Computed values

orthorhombic LiNaS (space group Imm2)
functional: PET-OMat-S (machine-learned potential)
ΔE_mix vs. Fm-3m Li2S and Fm-3m Na2S: 75.28 meV/atom